Task: estimate the PBEsol on HSE06 geometries result for Mn on Zr's site in monoclinic ZrO2 in P21/c (charge 0, spin 3/2, about C1 symmetry, nucleus: Zr with 7 O at 2.06 to 2.28 Å, 3.3 Å from the atom with the most spin) (remark: hardly checked against measurements for such a metal; the isotropic part is numerically unsure by about 3 MHz; the isotropic part lacks core polarization).
Answer: isotropic component of the ⁹¹Zr hyperfine tensor -4.19 MHz

Task: estimate the PBEsol on HSE06 geometries result for the Ti-Zr pair (Ti_Hf–Zr_Hf) in monoclinic hafnia in P2_1/c, #14 (charge +1, spin 1/2, about C1 symmetry, nucleus: Zr with 7 O at 2.03 to 2.24 Å, part of the defect, 2.24 Å from the atom with the most spin) (remark: hardly checked against measurements for such a metal; the isotropic part is numerically unsure by about 3 MHz; the isotropic part lacks core polarization).
Answer: isotropic component of the ⁹¹Zr hyperfine tensor 5.33 MHz

Q: What does DD-PBE0 on HSE06 geometries give for the Al-vacancy pair (Al_Si–Va_O) in zircon (ZrSiO4) (charge 0, spin 1/2, about Cs symmetry, nucleus: Zr with 7 O at 2.09 to 2.23 Å, 3.07 Å from the atom with the most spin) (remark: the isotropic part is numerically unsure by about 3 MHz; the isotropic part lacks core polarization)?
A: The isotropic component of the ⁹¹Zr hyperfine tensor is -1.03 MHz.

Task: estimate the PBEsol on HSE06 geometries result for the F-Si pair (F_O–Si_Hf) in ordered Hf0.5Zr0.5O2 in Pc, #7 (polar orthorhombic phase, Hf and Zr in alternate (001) planes, charge 0, spin 1/2, on the O site with 2 Hf and 1 Zr at a mean 2.11 Å, about C1 symmetry, nucleus: Zr with 7 O at 2.10 to 2.29 Å, 3.3 Å from the atom with the most spin) (remark: this charge is never the stable one; the isotropic part is numerically unsure by about 3 MHz; the isotropic part lacks core polarization).
Answer: isotropic component of the ⁹¹Zr hyperfine tensor -6.89 MHz

Task: estimate the DD-PBE0 on HSE06 geometries result for Zr on Al's site next to a vacancy of N in wurtzite AlN in P63mc (charge -1, spin 1/2, about Cs symmetry, nucleus: Zr with 4 N at 2.12 to 2.86 Å, part of the defect and with the most spin) (remark: hardly checked against measurements for such a metal; much of the isotropic part may be the PAW potential's error; the isotropic part is numerically unsure by about 3 MHz; the orbital term is left out, and may be large; the isotropic part lacks core polarization).
Answer: isotropic component of the ⁹¹Zr hyperfine tensor -7.16 MHz

Task: estimate the HSE06 result for the Zr-Cu pair (Zr_Si–Cu_i) in α-quartz silicon dioxide in P3_221, #154 (charge 0, spin 1/2, about C1 symmetry, nucleus: Zr with 4 O at 1.93 to 2.00 Å and 1 Cu at 2.61 Å, part of the defect, 2.61 Å from the atom with the most spin) (remark: hardly checked against measurements for such a metal; this charge is never the stable one; the isotropic part is numerically unsure by about 3 MHz; the isotropic part lacks core polarization).
Answer: isotropic component of the ⁹¹Zr hyperfine tensor -168 MHz

Q: What does HSE06 give for the Ca-Zr pair (Ca_Y–Zr_Y) in bixbyite yttria (charge -1, spin 1/2, on the Y site with 6 O at a mean 2.28 Å and the Y site with 6 O at a mean 2.28 Å, about C1 symmetry, nucleus: Zr with 6 O at 2.14 to 2.29 Å, part of the defect and with the most spin) (remark: hardly checked against measurements for such a metal; the isotropic part is numerically unsure by about 3 MHz; the isotropic part lacks core polarization)?
A: The isotropic component of the ⁹¹Zr hyperfine tensor is -17.4 MHz.